Computed values

MnP-type FeP (No. 62) by r2SCAN with spin-orbit coupling in second variation -> orbital magnetic moment of the most magnetic atom (r2SCAN) 0.017 μB
EuAu₂Al₂ (No. 129) by DFT-r2SCAN -> bulk modulus K 89 GPa
NaSr₂BrO₆ (No. 12) by DFT-r2SCAN -> magnetic moment per atom 0.00 μ_B/atom
NaNi₂O₄ (No. 11) by DFT-r2SCAN (remark: the magnetic order is undecided) -> maximum atomic magnetic moment μ_max 0.81 μB, magnetisation μ0M 0.15 T, E(lowest non-FM order) − E(FM) 0.0 meV per magnetic atom
Pt₆CuBe (No. 225) by DFT-r2SCAN -> ΔHf -0.20 eV/atom
AgV₃S₆ (No. 157) by DFT-PBEsol -> density ρ 4.06 g/cm3, electronic DOS g(EF) 0.37 per eV per atom
NiGa₂ (No. 225) by DFT-r2SCAN -> cell volume per atom 14.8 Å³ per atom
LuScAs₂ (No. 115) by DFT-r2SCAN -> elastic shear modulus 10 GPa, elastic modulus 29 GPa
NaCo₄O₈ (No. 87) by DFT-r2SCAN (remark: the magnetic order is undecided) -> maximum atomic magnetic moment μ_max 0.51 μB, magnetisation μ0M 0.00 T, absolute value of the spin polarization at EF 0.0 %, E(lowest non-FM order) − E(FM) -1 meV per magnetic atom
(PSCl₃)(SCl₃)(PCl₆) (No. 143) by r2SCAN+D4 -> magnetic moment per atom 0.00 μ_B/atom
Li₂ZnO₂ (No. 43) by r2SCANh -> theoretical smallest valence-to-conduction band separation at the same k-point 3.99 eV, density ρ 3.82 g/cm3, energy relative to the most stable decomposition products 42 meV atom⁻¹
Li₂FeTe₂ (No. 72) by r2SCAN+rVV10 -> E(lowest non-FM order) − E(FM) -54 meV per magnetic atom
NaSrP (No. 194) by LAK -> ΔHf -0.88 eV/atom
Mn10Ir16P3 (P4/mmm) by DFT-r2SCAN (remark: the magnetic order is undecided) -> magnetic moment per atom 0.00 μ_B/atom
Co₄BP (No. 174) by DFT-r2SCAN -> ΔHf -0.23 eV/atom
Cu2Fe2SeS3 (C2) by r2SCAN+rVV10 -> ΔHf -0.48 eV/atom